compound; space group; theory; remark; energy of formation [eV/atom]
N₃Ta₂V; P6̄; LAK; doubtful: it includes the strain energy of another functional's geometry; -1.2
Al3Cu5; P2/m; PBE; -; -0.2
Ag₅F₈Mn; P1̄; PBE+U; -; -1.6
CuGe₃Te₄; Cmmm; MACE-MPA-0 (machine-learned potential); -; -0.1
ScBN2; Cm; PW91; doubtful: it includes the strain energy of another functional's geometry; -1.1
Pb2ZrSnO6; Pmm2; TPSS; doubtful: it includes the strain energy of another functional's geometry; -2.0
Al3PAsSb; Cm; MS2; -; -0.5
CoO₄TiV; Imma; PBE+U; -; -2.5